{"compound": "monoclinic Nb₂SnO₆", "space_group": "No. 12", "method": "DFT-HSE06", "density [g/cm^3]": 5.112, "mean NN distance [Å]": 1.928, "lattice constant a [Å]": 9.988, "b [Å]": 3.841, "c-axis lattice parameter [Å]": 7.462, "β angle of the conventional unit cell [degrees]": 114.7}
{"compound": "ScPdCuNi3", "space_group": "R3m", "method": "DFT-r2SCAN", "density [g/cm^3]": 8.445, "mean NN distance [Å]": 2.516, "lattice constant a [Å]": 4.762, "c-axis lattice parameter [Å]": 11.74, "mean nearest-neighbour (NN) distance of nickel for a coordination number of 6 [Å]": 2.385, "mean nearest-neighbour (NN) distance of copper for a coordination number of 6 [Å]": 2.392}
{"compound": "monoclinic Be₂ZnCdSi₄P₈", "space_group": "No. 5", "method": "DFT-r2SCAN", "density [g/cm^3]": 3.116, "mean NN distance [Å]": 2.215, "lattice constant a [Å]": 7.491, "b [Å]": 10.60, "c-axis lattice parameter [Å]": 7.461, "β angle of the conventional unit cell [degrees]": 90.08}
{"compound": "Se3S5", "space_group": "P1", "method": "rev-vdW-DF2", "density [g/cm^3]": 3.200, "mean NN distance [Å]": 2.102, "lattice constant a [Å]": 5.258, "b [Å]": 6.754, "c-axis lattice parameter [Å]": 6.786, "mean nearest-neighbour (NN) distance of selenium for a coordination number of 2 [Å]": 2.268}